Computed values

Al4CoLa in Pmma, no. 51 / PBE / formation energy from the elements -0.50 eV/atom
TaSi5Ge6 in Pmm2, no. 25 / PET-OMAD-S (machine-learned potential) / mean atomic volume 21.9 A^3/atom
IrRu2NbO8 in Imm2, no. 44, external pressure of 5 GPa / optB88-vdW / N(E) within ~0.4 eV of EF 0.469 states/eV per atom
VGaS4 in Cmmm, no. 65, external pressure of 12 GPa / MACE-MPA-0 (machine-learned potential) / mean atomic volume 16.6 A^3/atom